Computed values

A Zn atom (bonded to 3 O; to 4 O without the defect; 2.94 Å from the defect) at interstitial H (charge +1; as a hydroxyl; nearest metals Ga at 2.4 Å, In at 2.7 Å, Zn at 2.9 Å, In at 2.9 Å and Zn at 3.2 Å) in low-density amorphous InGaZnO₄ (4.75 g/cm³) was studied in LAK on r²SCAN geometries (remark: such values missed their lab check; a learned potential made the glass), where its quadrupole coupling C_Q of ⁶⁷Zn equals 49.3 MHz.